formula; case; method; shortest bond from adsorbate C to surface Ru [Å]; C-O bond length within the adsorbate [Å]
CO on Ru(0001) with 11.8 preadsorbed F atoms per nm²; supercell area of 1.02 nm²; rev-vdW-DF2; 1.97; 1.14